Calculated properties

Calculations on an atomic iodine overlayer on the Ni/Si-terminated (010) surface of NiSi (b < a < c setting) (surface cell area 1.16 nm²) with harmonic free energies on RPBE//rev-vdW-DF2 (remark: not checked against measurements; rough, and ignores reactions) yield an equilibrium coverage (200 °C, under 10 Pa of I2) of 6.1 per nm², an equilibrium coverage (300 °C, under 10 Pa of I2) of 5.2 per nm² and an equilibrium coverage (400 °C, under 10 Pa of I2) of 4.3 per nm².
Calculations on an adlayer of atomic I on Co/Si-terminated CoSi2(110) (1.21 nm² cell) with harmonic free energies on optB88-vdW//rev-vdW-DF2 (remark: not checked against measurements; rough, and ignores reactions) yield an equilibrium coverage (400 °C, under 10 Pa of I2) of 5.8 per nm².
Calculations on an atomic Cl adlayer on the Si/Ti-terminated C54-TiSi2(131) surface (a < b < c) (surface cell area 1.11 nm²) with harmonic free energies on optB88-vdW//rev-vdW-DF2 (remark: not checked against measurements; rough, and ignores reactions; a lower bound, as no denser layer was counted) yield an equilibrium coverage (200 °C, under 10 Pa of Cl2) of 10.9 per nm² and an equilibrium coverage (300 °C, under 10 Pa of Cl2) of 10.9 per nm².
With harmonic free energies on r²SCAN+rVV10//rev-vdW-DF2, we obtain for PF3/Mo5Si3(110) adlayer system with Si termination (surface cell area 1.01 nm²) (remark: not checked against measurements; rough, and ignores reactions) an equilibrium coverage (200 °C, under 10 Pa of PF3) of 3.0 per nm², an equilibrium coverage (300 °C, under 10 Pa of PF3) of 0.0 per nm² and an equilibrium coverage (400 °C, under 10 Pa of PF3) of 0.0 per nm².
With harmonic free energies on rev-vdW-DF2, we obtain for the NO adlayer on the Si-terminated HfSi(210) surface (b < c < a) (surface cell area 1.07 nm²) (remark: not checked against measurements; rough, and ignores reactions) an equilibrium coverage (400 °C, under 10 Pa of NO) of 5.6 per nm².
Calculations on PF3 adsorbed on Ir(111) (surface cell area 1.03 nm²) with harmonic free energies on optB88-vdW//rev-vdW-DF2 (remark: rough, and ignores reactions) yield an equilibrium coverage (200 °C, under 10 Pa of PF3) of 3.9 per nm², an equilibrium coverage (300 °C, under 10 Pa of PF3) of 3.9 per nm² and an equilibrium coverage (400 °C, under 10 Pa of PF3) of 3.9 per nm².
With harmonic free energies on rev-vdW-DF2, we obtain for an adlayer of NH3 on Si-terminated ZrSi2(021) (axes c < a < b) (0.92 nm² cell) (remark: not checked against measurements; rough, and ignores reactions) an equilibrium coverage (200 °C, under 10 Pa of NH3) of 0.0 per nm², an equilibrium coverage (300 °C, under 10 Pa of NH3) of 0.0 per nm² and an equilibrium coverage (400 °C, under 10 Pa of NH3) of 0.0 per nm².